Crystal  System  Method  Remark  Result
bare W(110) slab  WOCl4 adsorbed on a full inhibitor layer of aniline (bound by aniline → C6H6N* + ½ H2; 2.7 per nm²), 1.48 nm² surface unit cell  r2SCAN+rVV10  the adsorbed precursor is ionized, so this holds only at about one per cell  minimum interatomic distance between Cl of the adsorbed molecule and H of the inhibitor layer 2.44 angstrom; vertical distance of the precursor's W above the undisturbed layer's highest heavy atom 0.8 angstrom; net Bader charge of the adsorbed molecule -0.86 e
molybdenum (110) surface with an ordered (2×1) oxygen adlayer in three-fold hollows at half-monolayer coverage  MoCl5 adsorbed on a full inhibitor layer of butanethiol (bound by BuSH → C4H9S* + ½ H2; 5.0 per nm²), less one molecule per cell,, 1.82 nm² surface unit cell  r2SCAN+rVV10  the adsorbed precursor is ionized, so this holds only at about one per cell; the reference layer relaxed to a lower form  minimum interatomic distance between Cl of the adsorbed molecule and H of the inhibitor layer 2.61 angstrom; vertical distance of the precursor's Mo above the undisturbed layer's highest heavy atom 0.5 angstrom; net Bader charge of the adsorbed molecule -0.77 e